Computed values

r2SCAN predicts that the Mössbauer signal from 237Np nuclei in LaNp2O6 (#2) has a ⟨δ⟩ relative to NpAl2 of -17 mm/s.
r2SCAN gives the Mössbauer signal from 237Np nuclei in CsHg2Np3Cl12 (#12) a ⟨δ⟩ relative to NpAl2 of 14 mm/s.
r2SCAN gives the Mössbauer signal from 237Np nuclei in Tl2BaNp3O12 (#12) a ⟨δ⟩ relative to NpAl2 of -73 mm/s.
r2SCAN gives the Mössbauer signal from 237Np nuclei in Tl2AcNp3O12 (#12) a ⟨δ⟩ relative to NpAl2 of -66 mm/s.
r2SCAN predicts that the 237Np Mössbauer spectrum of Np2S3 (Pnma) has a ⟨δ⟩ relative to NpAl2 of 24 mm/s.
r2SCAN gives the Mössbauer signal from 237Np nuclei in K2Np2O7 (#74) a ⟨δ⟩ relative to NpAl2 of -59 mm/s.
r2SCAN predicts that the Mössbauer signal from 237Np nuclei in RbK4Np3O12 (#139) has a ⟨δ⟩ relative to NpAl2 of -64 mm/s.
r2SCAN gives the Mössbauer signal from 237Np nuclei in Rb3CaNp2O9 (#156) a ⟨δ⟩ relative to NpAl2 of -69 mm/s.